At the r2SCAN+rVV10 level, bare Au(100) following iodine adsorption, 3.0 × 10¹⁴ cm⁻² I added (cell area 1.34 nm²) (remark: from a provisional projection) shows a mean I-Au ICOHP for added I bonded to 2 Au of -1.55 eV and a mean I-Au bond order (ICOBI) for added I bonded to 2 Au of 0.29.